First-principles data

r2SCAN+rVV10 gives zinc-blende InP (F-43m) a theoretical Kane energy of the transition across the least direct gap of 13.37 eV.
Boltzmann equation in the hybrid HSE06 predicts that barium zinc oxysulfide (Cmcm, #63) has a share of the lattice thermal conductivity that is tunnelling between modes at 300 K by the Boltzmann equation in HSE06 of 8.76 %, a ratio of the best direction's lattice thermal conductivity to the worst's at 300 K by the Boltzmann equation in HSE06 of 1.74, a lattice thermal conductivity in HSE06 at 300 K in the worst direction of 1.81 W/(m K), a mean width of the phonons, as a share of their frequency, at 300 K by the Boltzmann equation in HSE06 of 4.12 % and a mean lattice thermal conductivity at 300 K by the Boltzmann equation in HSE06 of 2.43 W/(m K).